First-principles data

NH$_3$* decomposition to NH$_2$* + H* over Ru(10-15) in the presence of coadsorbed ethylcyclopentadienyl (EtCp) at 1.8 nm⁻², 1.69 nm² surface supercell by optB88-vdW//rev-vdW-DF2 (remark: not checked against measurements) => reaction energy (each species adsorbed separately) -0.69 eV
the reaction SiHCl3* → SiHCl2* + Cl* on Si-terminated TaSi2(10-12) precovered with 7.9 Br per nm², 1.53 nm² cell by optB88-vdW//rev-vdW-DF2 (remark: not checked against measurements; the surface itself rearranges; the layer rearranges into a lower form than its reference; the layer rearranges into a higher form than its reference, and a lower one may exist; the layer has a lower arrangement that the search missed; may include a further rebuilding of the surface) => reaction energy (each species adsorbed separately) 1.09 eV
dissociation of adsorbed AlH(CH$_3$)$_2$ into adsorbed AlH(CH$_3$) and CH$_3$ on the Al/Ni-terminated NiAl(110) surface bearing 3.2 CH$_2$CHCH$_2$ per nm², 0.94 nm² surface supercell by optB88-vdW//rev-vdW-DF2 (remark: this method puts whole depositions too far uphill) => reaction energy (each species adsorbed separately) 0.21 eV
reaction Al(CH3)(Cp)* → Al(Cp)* + CH3* on Al-terminated Ni2Al3(10-11) by optB88-vdW//rev-vdW-DF2 (remark: this method puts whole depositions too far uphill) => reaction energy (each species adsorbed separately) -0.36 eV
adsorbed SiH$_2$Cl$_2$ → adsorbed SiHCl$_2$ + adsorbed H on Ni/Si-terminated NiSi(111) bearing 0.6 iPr-dad ligands per nm², 1.54 nm² cell, iPr-dad: 1,4-diisopropyl-1,4-diazabutadiene by optB88-vdW//rev-vdW-DF2 (remark: not checked against measurements) => reaction energy (each species adsorbed separately) -1.35 eV
reaction SiF* → F* + Si* on Si-terminated tetragonal WSi2(112) precovered with 12.1 O per nm², 1.24 nm² surface supercell by rev-vdW-DF2 (remark: not checked against measurements; the surface itself rearranges; the layer rearranges into a higher form than its reference, and a lower one may exist; an adsorbed state may be short-lived; may include a further rebuilding of the surface) => reaction energy (each species adsorbed separately) -0.66 eV
(101) surface of α-cristobalite SiO$_2$ with 4.9 Q³ silanols per nm², reaction O-W(NtBu)2(NMe2)* + NH3 → O-W(NtBu)(NH2)(NHtBu)(NMe2)* (addition across a double bond; following O-H* + W(NtBu)2(NMe2)2 → O-W(NtBu)2(NMe2)* + HNMe2; the grafted W is bonded to one O of the surface), 1.63 nm² surface cell by HSE06-D3(BJ)//r2SCAN+rVV10 (remark: not checked against measurements) => reaction energy (from the separated reactants to the product) 0.29 eV, reaction energy (from the separated reactants to the product, at the best site found) -0.15 eV
a-Hf$_2$Si$_2$O$_5$N$_2$, reaction Hf-N + HCl → Hf-Cl + H-N of one molecule with one Hf-N bond, at one 2.06 Å bond picked for a low product, with the attacked Hf bonded to 5 O and 1 N, and the leaving N to 1 Si and 2 Hf at angles of 100° and 120° to the bond by rev-vdW-DF2 on r2SCAN+rVV10 geometries (remark: the same calculation in r2SCAN+rVV10 missed its lab check on reaction energies; a learned potential made the glass; other bonds change too; the search is unsure in glasses with a metal; the molecule falls apart with no barrier; the attacked bond doesn't fully break; counted from a lower form of the glass) => reaction energy (from the free gas and the empty glass, negative if favourable) -1.22 eV
Ge(111) terminated with one H per outermost Ge atom, etch step (*Ge)GeH3 + H(g) → *Ge• + GeH4(g) (H• breaking the last Ge-Ge back bond), surface unit cell of 1.25 nm² by HSE06-D3(BJ)//r2SCAN+rVV10 with a ωB97M-V cluster correction (remark: not checked against measurements) => reaction energy (from the separated reactants to the separated products) -0.97 eV, reaction energy (from the separated reactants to the adsorbed products, before desorption) -1.21 eV, desorption energy of the gaseous product 0.24 eV
CH$_3$CC* → CH$_2$CC* + H* on Si/Ti-terminated Ti$_5$Si$_3$(0001) by optB88-vdW//rev-vdW-DF2 (remark: not checked against measurements; the program warned about an electronic state) => reaction energy (each species adsorbed separately) -0.19 eV
the reaction SiCl4* → SiCl3* + Cl* on Si-terminated NiSi2(111) precovered with 3.5 CH3 per nm², 1.15 nm² cell by RPBE//rev-vdW-DF2 (remark: not checked against measurements) => reaction energy (each species adsorbed separately) -0.40 eV
Ge(001)-(2×1) with all other surface sites capped by H, reaction SnCl4(g) → SnCl3* + Cl* (dissociative adsorption; SnCl3 goes to the Sn atom and Cl to the Ge atom) at neighbouring atoms of two dimers in one row (bare Ge and bare Sn), surface cell area 2.56 nm² by HSE06-D3(BJ)//r2SCAN+rVV10 with a ωB97M-V cluster correction (remark: not checked against measurements) => reaction energy (from the separated reactants to the product) -2.79 eV